DFT-PBEsol gives Zr (P63/mmc) (in shear on (0001) along [1-100], other stresses relaxed) a true shear stress at a shear strain of 1.4% of 0.31 GPa, a true shear stress at a shear strain of 3.5% of 0.77 GPa, a true shear stress at a shear strain of 7% of 1.54 GPa, a true shear stress at a shear strain of 10.5% of 2.15 GPa, a true shear stress at a shear strain of 14% of 2.49 GPa and a true shear stress at a shear strain of 16.1% of 2.55 GPa.

RPBE predicts that InAs (F-43m) (under a constant hydrostatic pressure of 4 GPa, in shear on (111) along [11-2], other stresses relaxed, stress and strain counted from the hydrostatic state) has a true shear stress at a shear strain of 21% of 2.50 GPa, a true shear stress at a shear strain of 24.5% of 2.64 GPa, a true shear stress at a shear strain of 28% of 2.72 GPa, a true shear stress at a shear strain of 31.5% of 2.73 GPa and a true shear stress at a shear strain of 35% of 2.65 GPa.

RPBE gives Ru (P6_3/mmc, #194) (under (0001)[2-1-10] shear, all other stress components relaxed) (remark: past the first instability in r2SCAN) a true shear stress at a shear strain of 21% of 15.0 GPa.

DFT-PBEsol gives MoP (P-6m2, #187) (structure type WC, shear plane (10-10), shear direction [-12-10], other σij = 0) a true shear stress at a shear strain of 1.4% of 1.64 GPa, a true shear stress at a shear strain of 3.5% of 4.05 GPa, a true shear stress at a shear strain of 7% of 7.81 GPa, a true shear stress at a shear strain of 10.5% of 11.0 GPa, a true shear stress at a shear strain of 14% of 13.6 GPa and a true shear stress at a shear strain of 17.5% of 15.1 GPa.